Simulation summary

HSE06 ΔSCF on r2SCAN geometries predicts that an In atom (with a share of the trapped electrons; neighbours O at 2.09, 2.18, 2.26 and 2.38 Å; nearest metal In at 2.84 Å; 1.64 Å from the defect) at an O vacancy holding one H (charge -1; as H on metal; the missing O was bonded to 3 In; nearest metals In at 1.6 Å, In at 1.9 Å, In at 2.1 Å, Zn at 3.0 Å and Zn at 3.3 Å) in amorphous InGaZnO₄ with a low mass density of 4.75 g cm⁻³ (remark: not checked against measurements; a learned potential made the glass; it may ionize in a larger cell; metals trap two of the electrons, and in HSE06 such forms are almost never as stable as charge +1; without the cell's charged background, about 0.2 eV higher per unit of positive charge) has a core-level In 3d binding-energy shift (relative to its element's mean in the defect-free film) of -1.05 eV.